diamond(111), with one H on each top C atom, recoil ejection of C from the surface, C given momentum along the outward surface normal, 4 C-C bonds to the rest of the surface, Δz = 1.59 Å below the highest atom, 0.88 nm² cell, 0 K
functional: r2SCAN molecular dynamics
remark: not checked against measurements
outward kinetic energy left to the C once it has escaped (estimated after a recoil of 25.55 eV): 0.47 eV
outward kinetic energy left to the C once it has escaped (estimated after a recoil of 26.96 eV): 2.08 eV